r2SCAN with semicore states run on amorphous In-Ga-O with In:Ga = 1:5, O atom (bonded to 1 In and 2 Ga at 1.86 to 2.13 Å), defect-free, quenched sample 3 (remark: such values missed their lab check; a learned potential made the glass) finished: ¹⁷O C_Q = 5.88 MHz